DFT results

When MoTaSTe3 in P3m1 is calculated with rev-vdW-DF2, the average volume per atom is 24.2 A^3/atom.
When InSc2AlN4 in I-4m2 is calculated with PET-MAD-S 1.6 (machine-learned potential), the average volume per atom is 11.0 A^3/atom.
When MnSc3BC3 in Cm is calculated with DFT-PBE, the average volume per atom is 11.8 A^3/atom.
We ran SevenNet-0 (machine-learned potential) on ZnCd2SeTe2 in Imm2 (+3% biaxial strain in the (100) plane) and found that its average volume per atom is 32.7 A^3/atom.